crystal; case; theory; remark; isotropic component of the aluminum-27 hyperfine interaction [MHz]; axial part b of the aluminum-27 hyperfine interaction (A∥ = A_iso + 2b) [MHz]
AlN; Sb at the N position, charge +1, spin 1/2, about C3v symmetry, nucleus: Al with 4 N at 1.87 to 2.12 Å, 1 Sb at 2.55 Å and 3 Al at 2.61 Å, 2.55 Å from the atom with the most spin; HSE06 hybrid DFT; the isotropic part lacks core polarization; -27.8; 8.72